Computed values

HfSiO₄ (space group No. 141), phosphorus on the silicon site next to titanium on the hafnium site, charge -3, C1 symmetry by r2SCAN -> mean distance from P to 3 O neighbours (for the defect's P) 1.578 Å, net spin moment 2 μB